Simulation summary

We ran r²SCAN+rVV10 on a shorted capacitor of polar (Pca21) Hf0.5Zr0.5O2 (001) between O-ended IrO2(100) electrodes (8 cation planes thick, ordered alloy, rutile IrO2 strained to fit the film, abrupt single-domain model, polarization counted from cubic fluorite, with 1/2 O removed and 1/2 F added for each outermost cation at its top interface, polarized away from the top interface, at the interface that the polarization points away from) (remark: not checked against measurements; the film reconstructed here) and found that its Hf(film)–O(electrode) contacts per unit interface area is 6.3 per nm², its length of the shortest contact between hafnium in the film and oxygen in the electrode is 2.07 angstrom, its average Hf(film)–O(electrode) contact distance is 2.30 angstrom, its Zr(film)–O(electrode) contacts per unit interface area is 5.0 per nm², its length of the shortest contact between zirconium in the film and oxygen in the electrode is 2.12 angstrom and its average Zr(film)–O(electrode) contact distance is 2.26 angstrom. We ran HSE06 on r²SCAN+rVV10 geometries on wurtzite AlN with Ca on 16.7% of the cation sites and Hf on 16.7% of the cation sites ((0001) film at -1% biaxial strain, one quasi-random Al32Ca8Hf8N48 cell, lowest unconstrained path found for polarization reversal in 48 formula units) (remark: not checked against measurements) and found that its ferroelectric switching energy barrier is 37.6 meV per formula unit. We ran r2SCAN on the recoil ejection of TiO from the surface of initially bare TiN(100) surface with N replaced by 2 O (1.4 per nm²) (TiO kicked as a unit along the outward surface normal, shared ligands included, bound by 4 Ti-N and 4 O-Ti bonds, Ti 2.24 Å below the topmost atom, 0.71 nm² supercell, T = 0 K) and found that its average Bader charge on the bonded Ti neighbours prior to recoil is 1.83 e. When aluminum substituting for zinc neighboring sodium substituting for zinc in zinc blende ZnS (F-43m) (charge 0, Cs symmetry, local vibrational mode: the highest of 5 found about its light atoms, mainly a stretch of S-Al) is calculated with PBEsol at r²SCAN's lattice (remark: the defect has a further local mode, which wasn't calculated), the harmonic frequency calculated in the 64-atom host supercell with one k-point is 454 cm-1. When the Si PKA in SiO2 (α-quartz form, 0 K, 180-atom system, one knock-on event transferring 32.6 eV in the [-0.41 0.18 0.24 -1] direction to an atom with 4 bonded O neighbours, aimed 51° away from one, initial line of flight missing the O site 1.1 Å ahead by 1.2 Å) is calculated with r2SCAN (remark: not checked against measurements), the E_stored (relaxed defect configuration) is 9.51 eV. When substitutional Zn on the Ir site at the Σ3 (111)[1-10] symmetric tilt grain boundary of CsCl-type IrAl (segregation site: most open Ir, boundary area per solute atom = 0.62 nm²) is calculated with r2SCAN (remark: not checked against measurements), the segregation energy relative to a substitutional site in bulk IrAl (negative = favorable segregation) is -1.21 eV. We ran r2SCAN on niobium substituting for zirconium neighboring scandium substituting for zirconium in monoclinic ZrO2 (P2_1/c) (minimum-energy configuration at every charge state) (remark: not checked against measurements) and found that its V_rel (q = -1, E_F = VBM) is -1.1 Å^3 and its relaxation volume for q = -1, E_F at the CBM is -1.2 Å^3. When calcium substituting for hafnium neighboring tungsten substituting for hafnium in monoclinic HfO2 (P2_1/c) (charge -1, spin 1/2, about C1 symmetry, nucleus: W with 7 O at 1.90 to 2.22 Å, part of the defect and with the most spin) is calculated with r²SCAN on HSE06 geometries, the atomic spin population (Voronoi partitioning) is 0.726 electrons. When gaseous Si(tBu)Cl2 (name: (tert-butyl)dichlorosilicon) is calculated with G0W0@ωB97X-D3(BJ)//ωB97X-D3(BJ) (remark: not checked against measurements), the binding energy of occupied level 13 counted down from the HOMO, degenerate levels counted once is 15.5 eV, the binding energy of occupied level 14 counted down from the HOMO, degenerate levels counted once is 15.6 eV, the binding energy of occupied level 15 counted down from the HOMO, degenerate levels counted once is 16.9 eV, the binding energy of occupied level 16 counted down from the HOMO, degenerate levels counted once is 19.0 eV, the binding energy of occupied level 17 counted down from the HOMO, degenerate levels counted once is 22.6 eV and the binding energy of occupied level 18 counted down from the HOMO, degenerate levels counted once is 25.0 eV. When one Ne atom in amorphous phase of Al2SiO5 (lowest-energy interstitial site of one cell, centre 2.49 Å from the nearest pristine host atom, shortest contact with the host Ne···O 2.69 Å) is calculated with PBE0-D3(BJ) on r²SCAN+rVV10 geometries (remark: not checked against measurements; a learned potential made the glass; bonds of the glass change; counted from a lower form of the glass), the insertion energy (from the gas phase, negative when bound) is 0.16 eV. We ran r²SCAN+rVV10//rev-vdW-DF2 on an adlayer of hfac on Ir(100) (1.86 nm² cell, hfac: hexafluoroacetylacetonate) (remark: not checked against measurements) and found that its ⟨ΔE_f⟩ per adsorbate at 0.5 nm⁻² vs. H2O(g), CH4(g), HF(g), H2(g) is 8.08 eV, its ⟨ΔE_f⟩ per adsorbate at 1.1 nm⁻² vs. H2O(g), CH4(g), HF(g), H2(g) is 8.04 eV, its ⟨ΔE_f⟩ per adsorbate at 1.6 nm⁻² vs. H2O(g), CH4(g), HF(g), H2(g) is 8.01 eV, its ⟨ΔE_f⟩ per adsorbate at 2.1 nm⁻² vs. H2O(g), CH4(g), HF(g), H2(g) is 8.22 eV and its ⟨ΔE_f⟩ per adsorbate at 2.7 nm⁻² vs. H2O(g), CH4(g), HF(g), H2(g) is 8.68 eV. When Al(N(CH3)2)/RuAl(110) (Al/Ru-terminated) is calculated with rev-vdW-DF2, the Bader net charge Q_ads is 1.01 e, the work function change upon adsorption at one adsorbate per 1.01 nm² is -0.33 eV and the largest harmonic frequency of the adsorbed species is 2978 cm-1. When a Ga atom (neighbours O at 1.80, 1.82, 1.84 and 1.94 Å; nearest metal In at 3.01 Å; 2.23 Å from the defect) at an O vacancy (charge +2; the missing O was bonded to 3 In and 1 Ga; nearest metals Ga at 2.2 Å, In at 2.3 Å, In at 2.8 Å and Ga at 3.9 Å) in amorphous In-Ga-Zn oxide (In:Ga:Zn = 10:1:1) is calculated with HSE06 on r²SCAN geometries (remark: such values missed their lab check; a learned potential made the glass; includes a lasting rearrangement of the glass), the ⁷¹Ga quadrupole coupling C_Q (eQV_zz/h) is 26.9 MHz and the η (EFG) is 0.56. We ran PW6B95-D3(BJ)//ωB97X-D3(BJ) on the gas-phase reaction of GaF3 with CH3C(O)OH to form Ga(CH3C(O)O)F2 by proton transfer and HF elimination and found that its 298 K reaction enthalpy is -60.4 kJ/mol. We ran HSE06 (relaxed in HSE06) on H interstitial in amorphous Sn-Zn-O (Sn:Zn = 1:1) (remark: a learned potential made the glass; not checked against measurements; in r2SCAN it would probably ionise first at some sites) and found that its σ(E_a,min) over sites for a single metal-to-metal H hop, q = -1 is 0.47 eV. When the reaction Si-H* + Sb(NMe2)3 → Si-Sb(NMe2)2* + HNMe2 (ligand exchange on a hydrogen-ended surface) on Si(100)-(2×1)-H with singly H-terminated dimer atoms (in-plane supercell area 1.18 nm²) is calculated with RPBE//r²SCAN+rVV10 (remark: not checked against measurements), the ΔE‡ (from the adsorbed state) is 0.56 eV, the ΔE_TS with reactants at infinite separation as reference is 1.16 eV and the reverse barrier from the adsorbed products is 0.44 eV.